First-principles data

formula	space group	functional	E_form [eV atom⁻¹]
rhombohedral LiAsP2S6	R3, no. 146	r2SCAN	-0.46
cubic Cd-Bi compound CdBi3	Im-3m, no. 229	r2SCAN+rVV10	0.11